First-principles data

Cd4MgS2Te3 (R3m, No. 160)
functional: HSEsol
calculated widest gap near the Fermi level: 0.841 eV
calculated gap between filled and empty levels: 0.841 eV

Pt4AgCu5 (P4/mmm), (101) surface, 5.4 Å film
functional: GGA-PBEsol
density of states within about 0.2 eV of the Fermi level: 0.882 states/eV per atom